the gas-phase reaction S(OiPr)2 → S(OiPr) + OiPr
functional: CCSD(T)//PBE0-D3(BJ)
remark: not checked against measurements
ΔH_diss(298 K) of the bond: 275.0 kJ/mol

gas-phase reaction ZnEt2(OH2) → ZnEt2 + H2O
functional: ωB97M(2)//PBE0-D3(BJ)
remark: not checked against measurements
ΔH_diss(298 K) of the bond: 21.2 kJ/mol